Calculated properties

DFT-PBE run on monoclinic Ga3AlO6 in Cm, +2.4% uniaxial strain parallel to [100] finished: electron effective mass m* = 0.27 mₑ
DFT-PBEsol run on rhombohedral Hg2Mg3S4Se in R3m, biaxially strained by +1% in the (0001) plane (remark: doubtful: the gap is so narrow that the bands may be inverted) finished: electron effective mass m* = 0.08 mₑ
GFN1-xTB (tight binding) run on orthorhombic AlB7N8 in Fmm2 (remark: doubtful: it relaxed to a cell whose proportions differ from the given one's by over 8%) finished: electron effective mass m* = 1.27 mₑ
RPBE run on trigonal Al3As2Sb in P3m1 finished: electron effective mass m* = 0.09 mₑ
PW91 run on orthorhombic SrCaTi2O6 in Cmcm, biaxially strained by -1% in the (001) plane (remark: doubtful) finished: electron effective mass m* = 0.68 mₑ
revPBE run on trigonal CdZnS2 in P3m1, biaxially strained by -2.4% in the (10-10) plane finished: electron effective mass m* = 0.16 mₑ
r2SCAN+rVV10 run on trigonal Mo2SSe3 in P-3m1, biaxially strained by +0.75% in the (0001) plane (remark: doubtful) finished: electron effective mass m* = 0.67 mₑ
DFT-PBE run on Li2AsPS6 in Cm, +3% biaxial strain in the (100) plane finished: electron effective mass m* = 2.09 mₑ